Simulation summary

When the recoil ejection of O from the surface of initially bare Ge(100), with buckled dimers (p(2×2)), then modified (added O: 0.8 per nm²) (kick along the outward normal to the O atom, which has 2 O-Ge bonds to the surface and is outermost, 1.28 nm² cell at 0 K, one trajectory after a recoil of 7.036 eV) is calculated with r2SCAN molecular dynamics, the magnetic moment within the O's atomic spheres (at 82.37 fs) is 1.43 μB.
We ran r2SCAN molecular dynamics on the recoil ejection of O from the surface of Ru(0001), with a quarter layer of O in hcp hollows (2×2) (1.01 nm² slab at 0 K, outermost O with 3 bonds to substrate Ru, launched at 6.322 eV along the outward normal, single run) and found that its magnetic moment within the O's atomic spheres (at 6.41 fs) is 0.00 μB, its magnetic moment within the O's atomic spheres (at 14.41 fs) is 0.00 μB, its magnetic moment within the O's atomic spheres (at 26.23 fs) is 1.19 μB, its magnetic moment within the O's atomic spheres (at 39.73 fs) is 1.34 μB and its magnetic moment within the O's atomic spheres (at 60.73 fs) is 1.44 μB.